Task: estimate the harmonic transition-state theory on rev-vdW-DF2 result for the reaction CH3C(CH2)O* → CH3C(CH)O* + H* on Ru(0001) (remark: this method missed its lab check on barriers).
Answer: log10 of the forward rate constant in s⁻¹ (200 °C) 11.4, log10 of the forward rate constant in s⁻¹ (300 °C) 11.8, log10 of the forward rate constant in s⁻¹ (400 °C) 12.1 and log10 of the backward rate constant in s⁻¹ (300 °C, per site at unit coverages) 7.2

Q: What does harmonic transition-state theory on r2SCAN+rVV10//rev-vdW-DF2 give for HCN* → CH* + N* on Ni/Si-terminated NiSi(111) (remark: the same calculation in rev-vdW-DF2 missed its lab check on barriers)?
A: The log10 of the forward rate constant in s⁻¹ (200 °C) is -1.6, the log10 of the forward rate constant in s⁻¹ (300 °C) is 1.0, the log10 of the forward rate constant in s⁻¹ (400 °C) is 2.9, the log10 of the backward rate constant in s⁻¹ (300 °C, per site at unit coverages) is -0.2 and the log10 of the reaction probability per collision from the gas (300 °C) is 0.0.

Q: What does harmonic transition-state theory on r2SCAN+rVV10//rev-vdW-DF2 give for the Rh(CH₃)(PF₃)₂ + H → Rh(PF₃)₂ + CH₄ reaction with all species adsorbed on Rh(211) (remark: the same calculation in rev-vdW-DF2 missed its lab check on barriers; the barrier may be far too high, as the path may not begin at the reactant's lowest pose; the slab's lower magnetic state isn't used)?
A: The log10 of the forward rate constant in s⁻¹ (200 °C, per site at unit coverages) is 1.7, the log10 of the forward rate constant in s⁻¹ (300 °C, per site at unit coverages) is 3.8, the log10 of the forward rate constant in s⁻¹ (400 °C, per site at unit coverages) is 5.2 and the log10 of the backward rate constant in s⁻¹ (300 °C, per site at unit coverages) is 0.8.

Task: estimate the harmonic transition-state theory on optB88-vdW//rev-vdW-DF2 result for TiF₂* → TiF* + F* on the Si-terminated C54-TiSi₂(111) surface (remark: the same calculation in rev-vdW-DF2 missed its lab check on barriers).
Answer: log10 of the forward rate constant in s⁻¹ (200 °C) 8.5, log10 of the forward rate constant in s⁻¹ (300 °C) 9.1, log10 of the forward rate constant in s⁻¹ (400 °C) 9.6 and log10 of the backward rate constant in s⁻¹ (300 °C, per site at unit coverages) 9.6

Q: What does harmonic transition-state theory on optB88-vdW//rev-vdW-DF2 give for the reaction HCl* → Cl* + H* on Al/Sc-terminated Al3Sc(111) precovered with 8.6 Cl per nm² (1.16 nm² surface supercell) (remark: the same calculation in rev-vdW-DF2 missed its lab check on clean surfaces' barriers)?
A: The log10 of the forward rate constant in s⁻¹ (200 °C) is 8.5, the log10 of the forward rate constant in s⁻¹ (300 °C) is 9.0, the log10 of the forward rate constant in s⁻¹ (400 °C) is 9.3, the log10 of the backward rate constant in s⁻¹ (300 °C, per site at unit coverages) is -1.4 and the log10 of the reaction probability per collision from the gas (300 °C, if the layer doesn't block it) is -3.2.

Task: estimate the harmonic transition-state theory on r2SCAN+rVV10//rev-vdW-DF2 result for the reaction Mo(N(CH3)2)3N* + H* → Mo(N(CH3)2)2N* + HN(CH3)2* on Mo/N-terminated β-Mo2N(001) (remark: the same calculation in rev-vdW-DF2 missed its lab check on barriers).
Answer: log10 of the forward rate constant in s⁻¹ (200 °C, per site at unit coverages) -4.4, log10 of the forward rate constant in s⁻¹ (300 °C, per site at unit coverages) -1.3, log10 of the forward rate constant in s⁻¹ (400 °C, per site at unit coverages) 0.8 and log10 of the backward rate constant in s⁻¹ (300 °C, per site at unit coverages) -0.5

Q: What does harmonic transition-state theory on r2SCAN+rVV10//rev-vdW-DF2 give for the SiH₄ + Cl → SiH₃ + HCl reaction with all species adsorbed on Cu(111) (remark: the same calculation in rev-vdW-DF2 missed its lab check on barriers)?
A: The log10 of the forward rate constant in s⁻¹ (200 °C, per site at unit coverages) is 3.0, the log10 of the forward rate constant in s⁻¹ (300 °C, per site at unit coverages) is 4.7, the log10 of the forward rate constant in s⁻¹ (400 °C, per site at unit coverages) is 6.0 and the log10 of the backward rate constant in s⁻¹ (300 °C, per site at unit coverages) is 11.1.

Task: estimate the harmonic transition-state theory on optB88-vdW//rev-vdW-DF2 result for Al(CH₃CH(CH₃)O)I2* → Al(CH₃CH(CH₃)O)I* + I* on the Al-terminated γ-TiAl(110) surface (remark: the same calculation in rev-vdW-DF2 missed its lab check on barriers).
Answer: log10 of the forward rate constant in s⁻¹ (200 °C) 11.5, log10 of the forward rate constant in s⁻¹ (300 °C) 11.6, log10 of the forward rate constant in s⁻¹ (400 °C) 11.8, log10 of the backward rate constant in s⁻¹ (300 °C, per site at unit coverages) 12.8 and log10 of the reaction probability per collision from the gas (300 °C) 0.0

Q: What does harmonic transition-state theory on optB88-vdW//rev-vdW-DF2 give for the MoO₂Br₂ + B → MoO₂Br + BBr reaction with all species adsorbed on Mo(321) (remark: the same calculation in rev-vdW-DF2 missed its lab check on barriers; the saddle has no imaginary mode on a rigid slab; close to its periodic image, so may depend on the cell's size; the barrier may be too low, as DFT didn't follow the whole path)?
A: The log10 of the forward rate constant in s⁻¹ (200 °C, per site at unit coverages) is -2.9, the log10 of the forward rate constant in s⁻¹ (300 °C, per site at unit coverages) is -0.2, the log10 of the forward rate constant in s⁻¹ (400 °C, per site at unit coverages) is 1.7 and the log10 of the backward rate constant in s⁻¹ (300 °C, per site at unit coverages) is 3.1.

Q: What does harmonic transition-state theory on RPBE//rev-vdW-DF2 give for the reaction Mo(CH3C(CH2)(CH3)N)* → Mo* + CH3C(CH2)(CH3)N* on Si-terminated tetragonal MoSi2(112) (remark: no saddle, and the path may rise further)?
A: The log10 of the forward rate constant in s⁻¹ (200 °C) is -1.6, the log10 of the forward rate constant in s⁻¹ (300 °C) is 0.8 and the log10 of the forward rate constant in s⁻¹ (400 °C) is 2.5.

Task: estimate the harmonic transition-state theory on optB88-vdW//rev-vdW-DF2 result for loss of one Cl atom from adsorbed SiCl₂I to the surface, forming SiClI* and Cl*, on Si-terminated NiSi₂(111) (remark: the same calculation in rev-vdW-DF2 missed its lab check on barriers).
Answer: log10 of the forward rate constant in s⁻¹ (200 °C) 3.4, log10 of the forward rate constant in s⁻¹ (300 °C) 5.0, log10 of the forward rate constant in s⁻¹ (400 °C) 6.1 and log10 of the backward rate constant in s⁻¹ (300 °C, per site at unit coverages) 4.5

Q: What does harmonic transition-state theory on RPBE//rev-vdW-DF2 give for the reaction Nb(CO)* → Nb* + CO* on Si-terminated NbSi2(10-12) (remark: the surface itself rearranges)?
A: The log10 of the forward rate constant in s⁻¹ (200 °C) is 8.2, the log10 of the forward rate constant in s⁻¹ (300 °C) is 9.1, the log10 of the forward rate constant in s⁻¹ (400 °C) is 9.8 and the log10 of the backward rate constant in s⁻¹ (300 °C, per site at unit coverages) is 10.2.

Q: What does harmonic transition-state theory on r2SCAN+rVV10//rev-vdW-DF2 give for the formation of NH₂* and an adsorbed nitrogen atom from NH₂N* on nitrogen/titanium-terminated TiN(100) (remark: the same calculation in rev-vdW-DF2 missed its lab check on barriers)?
A: The log10 of the forward rate constant in s⁻¹ (200 °C) is 0.0, the log10 of the forward rate constant in s⁻¹ (300 °C) is 2.3, the log10 of the forward rate constant in s⁻¹ (400 °C) is 3.9 and the log10 of the backward rate constant in s⁻¹ (300 °C, per site at unit coverages) is -2.6.

Task: estimate the harmonic transition-state theory on optB88-vdW//rev-vdW-DF2 result for the reaction CH2CCHCCH* → CHCCHCCH* + H* on Al/Co-terminated CoAl(110) (remark: the same calculation in rev-vdW-DF2 missed its lab check on barriers).
Answer: log10 of the forward rate constant in s⁻¹ (200 °C) 8.5, log10 of the forward rate constant in s⁻¹ (300 °C) 9.2, log10 of the forward rate constant in s⁻¹ (400 °C) 9.8, log10 of the backward rate constant in s⁻¹ (300 °C, per site at unit coverages) 5.3 and log10 of the reaction probability per collision from the gas (300 °C) 0.0

Task: estimate the harmonic transition-state theory on r2SCAN+rVV10//rev-vdW-DF2 result for the reaction Ir(MeCp)(cod)* → Ir(MeCp)* + cod* on Ir(211) (cod: 1,5-cyclooctadiene) (remark: the same calculation in rev-vdW-DF2 missed its lab check on barriers; DFT didn't follow the whole path; an earlier saddle may be higher).
Answer: log10 of the forward rate constant in s⁻¹ (200 °C) 6.3, log10 of the forward rate constant in s⁻¹ (300 °C) 7.6, log10 of the forward rate constant in s⁻¹ (400 °C) 8.5, log10 of the backward rate constant in s⁻¹ (300 °C, per site at unit coverages) -7.5 and log10 of the reaction probability per collision from the gas (300 °C) 0.0

Task: estimate the harmonic transition-state theory on r2SCAN+rVV10//rev-vdW-DF2 result for the reaction C2H6* → 2 CH3* on Si-terminated MnP-type RhSi(011) (axes b < a < c) (remark: the same calculation in rev-vdW-DF2 missed its lab check on barriers).
Answer: log10 of the forward rate constant in s⁻¹ (200 °C) -10.0, log10 of the forward rate constant in s⁻¹ (300 °C) -6.0, log10 of the forward rate constant in s⁻¹ (400 °C) -3.1, log10 of the backward rate constant in s⁻¹ (300 °C, per site at unit coverages) -14.5 and log10 of the reaction probability per collision from the gas (300 °C) -17.5

Task: estimate the harmonic transition-state theory on optB88-vdW//rev-vdW-DF2 result for SiH₃F* → SiH₂F* + H* on Si/Ti-terminated Ti₅Si₃(0001) (remark: the same calculation in rev-vdW-DF2 missed its lab check on barriers; the program warned about an electronic state; the saddle has no imaginary mode on a rigid slab; the barrier may be too low, as DFT didn't follow the whole path; it probably has a faster way to split; the saddle is mainly another motion than the bond's breaking).
Answer: log10 of the forward rate constant in s⁻¹ (200 °C) 7.8, log10 of the forward rate constant in s⁻¹ (300 °C) 8.7, log10 of the forward rate constant in s⁻¹ (400 °C) 9.3 and log10 of the backward rate constant in s⁻¹ (300 °C, per site at unit coverages) 0.3

Q: What does harmonic transition-state theory on optB88-vdW//rev-vdW-DF2 give for Al(C₂H₅)F* → AlF* + C₂H₅* on Al-terminated RuAl(100) (remark: the same calculation in rev-vdW-DF2 missed its lab check on barriers)?
A: The log10 of the forward rate constant in s⁻¹ (200 °C) is 8.2, the log10 of the forward rate constant in s⁻¹ (300 °C) is 9.0, the log10 of the forward rate constant in s⁻¹ (400 °C) is 9.6 and the log10 of the backward rate constant in s⁻¹ (300 °C, per site at unit coverages) is 11.1.

Task: estimate the harmonic transition-state theory on r2SCAN+rVV10//rev-vdW-DF2 result for the reaction Ir(CH₂CHCH)* → Ir* + CH₂CHCH* on Al/Ir-terminated IrAl(110) (remark: the same calculation in rev-vdW-DF2 missed its lab check on barriers).
Answer: log10 of the forward rate constant in s⁻¹ (200 °C) -0.4, log10 of the forward rate constant in s⁻¹ (300 °C) 2.0, log10 of the forward rate constant in s⁻¹ (400 °C) 3.7 and log10 of the backward rate constant in s⁻¹ (300 °C, per site at unit coverages) 10.5

Q: What does harmonic transition-state theory on optB88-vdW//rev-vdW-DF2 give for SiHCl₂* ⟶ SiHCl* + Cl* at the Ni-terminated (100) facet of δ-phase Ni₂Si (lattice constants b < a < c) (remark: the same calculation in rev-vdW-DF2 missed its lab check on barriers)?
A: The log10 of the forward rate constant in s⁻¹ (200 °C) is 10.3, the log10 of the forward rate constant in s⁻¹ (300 °C) is 10.7, the log10 of the forward rate constant in s⁻¹ (400 °C) is 11.0 and the log10 of the backward rate constant in s⁻¹ (300 °C, per site at unit coverages) is 9.8.

Task: estimate the harmonic transition-state theory on RPBE//rev-vdW-DF2 result for loss of one H atom from adsorbed CH₃C(CH₂)CH₃ to the surface, forming CH₃C(CH)CH₃* and H*, on Si-terminated TaSi₂(10-12) (remark: the reactant is unbound in this method, so this means little).
Answer: log10 of the forward rate constant in s⁻¹ (200 °C) 6.4, log10 of the forward rate constant in s⁻¹ (300 °C) 7.6 and log10 of the forward rate constant in s⁻¹ (400 °C) 8.5

Q: What does harmonic transition-state theory on r2SCAN+rVV10//rev-vdW-DF2 give for Al(CH₃)BrCl* → AlBrCl* + CH₃* on Al-terminated Al₃Ta(110) (remark: the same calculation in rev-vdW-DF2 missed its lab check on barriers; the saddle has no imaginary mode on a rigid slab)?
A: The log10 of the forward rate constant in s⁻¹ (200 °C) is 4.1, the log10 of the forward rate constant in s⁻¹ (300 °C) is 5.5, the log10 of the forward rate constant in s⁻¹ (400 °C) is 6.6, the log10 of the backward rate constant in s⁻¹ (300 °C, per site at unit coverages) is 11.0 and the log10 of the reaction probability per collision from the gas (300 °C) is 0.0.

Q: What does harmonic transition-state theory on r2SCAN+rVV10//rev-vdW-DF2 give for dissociation of adsorbed Si₂H₆ into 2 adsorbed SiH₃ on the Si-terminated Mo₃Si(110) surface (remark: the same calculation in rev-vdW-DF2 missed its lab check on barriers; an adsorbate has partly split; an earlier saddle may be higher)?
A: The log10 of the forward rate constant in s⁻¹ (200 °C) is 11.2, the log10 of the forward rate constant in s⁻¹ (300 °C) is 11.5 and the log10 of the forward rate constant in s⁻¹ (400 °C) is 11.6.

Task: estimate the harmonic transition-state theory on rev-vdW-DF2 result for SiHBr* → SiBr* + H* on the Si-terminated tetragonal WSi₂(112) surface (remark: this method missed its lab check on barriers; the surface itself rearranges; the barrier may be too low, as DFT didn't follow the whole path).
Answer: log10 of the forward rate constant in s⁻¹ (200 °C) 7.1, log10 of the forward rate constant in s⁻¹ (300 °C) 8.1 and log10 of the forward rate constant in s⁻¹ (400 °C) 8.9